First-principles data

formula, case, functional, remark, "average back-bond ICOHP to Ge before surface modification (bonds that stay intact, surface Ge that receives 1 added F) [eV]", "back-bond strength as mean ICOHP after modification, intact Ge–Ge bonds of surface Ge bonded to 1 added F [eV]"
"initially unpassivated, dimerized germanium (100) in the buckled p(2×2) structure, after adsorbing 6.3 fluorine atoms per nm²", 1.28 nm² supercell, r2SCAN+rVV10, from a provisional projection, -4.86, -5.14